Computed values

Calculations on N2O3 [P212121] with r2SCAN+rVV10 yield a mean Bader basin volume (N) of 9.7 Å³ and a mean Bader basin volume (O) of 15.4 Å³.
Calculations on Pd2RuTe6 [Pnnm] with r2SCAN+rVV10 yield a mean Bader basin volume (Pd) of 18.7 Å³, a mean Bader basin volume (Ru) of 17.6 Å³ and a mean Bader basin volume (Te) of 27.3 Å³.
Calculations on ScHf$_{5}$Co$_{6}$ [Immm, No. 71] with r2SCAN yield a mean Bader basin volume (Sc) of 10.5 Å³, a mean Bader basin volume (Hf) of 14.2 Å³ and a mean Bader basin volume (Co) of 18.1 Å³.
With r2SCAN, we obtain for Ba2Zn5Sn [Cmcm] a mean Bader basin volume (Ba) of 27.1 Å³, a mean Bader basin volume (Zn) of 21.6 Å³ and a mean Bader basin volume (Sn) of 37.3 Å³.
Calculations on GdYS$_{3}$ [Pnma, No. 62] with r2SCAN yield a mean Bader basin volume (Gd) of 16.3 Å³, a mean Bader basin volume (Y) of 14.3 Å³ and a mean Bader basin volume (S) of 26.4 Å³.
With r2SCAN, we obtain for Sr$_{2}$Pt$_{4}$Sn$_{3}$Sb [P-4m2, No. 115] a mean Bader basin volume (Sr) of 19.2 Å³, a mean Bader basin volume (Pt) of 27.0 Å³, a mean Bader basin volume (Sn) of 21.1 Å³ and a mean Bader basin volume (Sb) of 23.5 Å³.
Calculations on C$_{10}$H$_{8}$N$_{2}$O$_{8}$Se$_{2}$V$_{2}$ [P-1, No. 2] with r2SCAN+rVV10 yield a mean Bader basin volume (N) of 13.1 Å³, a mean Bader basin volume (H) of 5.9 Å³, a mean Bader basin volume (V) of 8.2 Å³, a mean Bader basin volume (C) of 10.3 Å³, a mean Bader basin volume (O) of 15.8 Å³ and a mean Bader basin volume (Se) of 15.7 Å³.
Calculations on Ti$_{3}$Rh$_{4}$Si [Pmma, No. 51] with r2SCAN yield a mean Bader basin volume (Ti) of 9.3 Å³, a mean Bader basin volume (Rh) of 18.1 Å³ and a mean Bader basin volume (Si) of 13.3 Å³.